{"formula": "cubic BaZrO3 (100)/cubic LaN (100) interface", "xc": "r²SCAN+rVV10", "work of separation W_sep [J/m^2]": 1.29, "shortest interfacial contact distance [Å]": 2.27, "interface dipole Δ [eV]": 1.21}
{"formula": "I41/amd Sn(101) on Pm-3m YAg(111), fit 3", "xc": "r²SCAN+rVV10", "work of separation W_sep [J/m^2]": 2.23, "shortest interfacial contact distance [Å]": 2.86, "interfacial contact potential [eV]": 1.42}
{"formula": "CuZn (110)/Ti-terminated Ti3SiC2 (0001) (312 MAX structure)", "xc": "r²SCAN+rVV10", "work of separation W_sep [J/m^2]": 3.92, "adhesion energy W_ad (capped at twice the metal's surface energy) [J/m^2]": 3.23, "equilibrium wetting angle θ_eq [degrees]": 0, "interfacial separation [Å]": 2.23}
{"formula": "cubic LaPb3 (110)/orthorhombic BaZnF4 (010) interface", "xc": "r²SCAN+rVV10", "shortest interfacial contact distance [Å]": 2.50, "interface dipole Δ [eV]": 1.00}
{"formula": "orthorhombic Bi2TeO6 (010)/tetragonal ZnAl2Se4 (001) interface, coincidence cell 3", "xc": "r²SCAN+rVV10", "work of separation W_sep [J/m^2]": 1.14, "shortest interfacial contact distance [Å]": 1.78, "interface dipole Δ [eV]": -1.13}
{"formula": "PtGa2/GaAs (001) stack", "xc": "r²SCAN with HSE06 band edges", "remark": "this method failed a lab check: a barrier's change between two contacts on one III–V crystal; this method failed a lab check: a barrier's change between two nitrides or other such compounds on Si or Ge", "barrier height Φ_Bn [eV]": 0.824, "barrier height Φ_Bp [eV]": 0.402}
{"formula": "orthorhombic CuTe (001)/orthorhombic BeO2H2 (101) contact", "xc": "r²SCAN+rVV10 with HSE06 band edges", "remark": "this method failed a lab check: a barrier's change between two metals on one substrate", "barrier height Φ_Bn [eV]": 3.70, "barrier height Φ_Bp [eV]": 3.91}
{"formula": "tetragonal ScZrN2", "sg": "#123", "xc": "r²SCAN", "formation enthalpy [eV per atom]": -2.1}
{"formula": "monoclinic Nb2O5 (100)/orthorhombic TlF (100) stack", "xc": "r²SCAN+rVV10 with HSE06 band edges", "valence band discontinuity ΔE_v (positive if higher in the film) [eV]": -0.875, "conduction band discontinuity ΔE_c (positive if higher in the film) [eV]": -0.263}
{"formula": "hexagonal Mg (10-11)/tetragonal CuPN2 (110) interface", "xc": "r²SCAN+rVV10", "shortest interfacial contact distance [Å]": 1.99, "interface dipole Δ [eV]": -1.09}
{"formula": "orthorhombic NiGe (001)/monoclinic Sc2Si2O7 (010) contact", "xc": "r²SCAN+rVV10 with HSE06 band edges", "remark": "this method failed a lab check: a barrier's change between two metals on one substrate", "barrier height Φ_Bn [eV]": 2.23, "barrier height Φ_Bp [eV]": 4.16}
{"formula": "cubic K (110)/monoclinic HfSe3 (001) contact", "xc": "r²SCAN+rVV10 with HSE06 band edges", "remark": "this method failed a lab check: a barrier's change between two metals on one substrate", "barrier height Φ_Bn [eV]": 0.167, "barrier height Φ_Bp [eV]": 0.660}
{"formula": "rhombohedral TlBiS2 (10-14)/cubic Si (100) stack", "xc": "r²SCAN+rVV10 with HSE06 band edges", "valence band discontinuity ΔE_v (positive if higher in the film) [eV]": -0.0377, "conduction band discontinuity ΔE_c (positive if higher in the film) [eV]": -0.757}
{"formula": "tetragonal XeF2 (101)/cubic TiPtGe (110) stack", "xc": "r²SCAN+rVV10 with HSE06 band edges", "valence band discontinuity ΔE_v (positive if higher in the film) [eV]": -0.538, "conduction band discontinuity ΔE_c (positive if higher in the film) [eV]": 1.84}
{"formula": "ML WSe2 supported on Sb (01-12)", "xc": "r²SCAN+rVV10 with HSE06 band edges", "remark": "this method failed a lab check: a barrier's change between two contacts, against spectra", "barrier height Φ_Bn [eV]": 0.724, "barrier height Φ_Bp [eV]": 1.03}
{"formula": "Pt (111)/TiO2-terminated BaTiO3 (001) (cubic perovskite structure)", "xc": "r²SCAN+rVV10", "interfacial separation [Å]": 2.24}
{"formula": "Hf2ZnN", "sg": "P63/mmc", "xc": "GGA-PBEsol", "calculated energy gap [eV]": 0.0}
{"formula": "Ge0.9375Sn0.0625/Hg0.125Mg0.875S0.75Se0.25 on In0.3125Ga0.6875As(110)", "xc": "HSE06 + spin-orbit coupling", "valence band discontinuity ΔE_v (positive if higher in the first layer) [eV]": 2.62, "calculated E_g(first layer) [eV]": 0.181, "calculated E_g(second layer) [eV]": 3.03}
{"formula": "orthorhombic V3B4 (001)/cubic Cu (110) interface, coincidence cell 3", "xc": "r²SCAN+rVV10", "work of separation W_sep [J/m^2]": 3.93, "shortest interfacial contact distance [Å]": 2.12, "interfacial contact potential [eV]": -0.502}
{"formula": "monoclinic CuScSe2", "sg": "#12", "xc": "r²SCAN", "cell volume per atom [Å³ per atom]": 21}
{"formula": "P6/mmm YSi2(11-20) on R-3m CuGaO2(01-12)", "xc": "r²SCAN+rVV10", "remark": "this method failed a lab check: work of separation", "work of separation W_sep [J/m^2]": 0.859}
{"formula": "P-62m NaO(0001) on P21/m V2O5(001)", "xc": "r²SCAN+rVV10 with HSE06 band edges", "valence band discontinuity ΔE_v (positive if higher in the film) [eV]": 1.65, "conduction band discontinuity ΔE_c (positive if higher in the film) [eV]": 2.79}
{"formula": "AgTaO3–Ba0.5Pb0.5Ti0.25Ge0.75O3 heterointerface on PbTiO3(001)", "xc": "a dielectric-dependent hybrid + spin-orbit coupling", "remark": "this method failed a lab check: barrier for electrons", "conduction band discontinuity ΔE_c (positive if higher in the second layer) [eV]": -0.364}
{"formula": "P6422 TaSi2(10-10) on C2/m HgCdO2(100)", "xc": "r²SCAN+rVV10 with HSE06 band edges", "remark": "this method failed a lab check: a barrier's change between two metals on one substrate", "barrier height Φ_Bn [eV]": -0.119, "barrier height Φ_Bp [eV]": 1.97}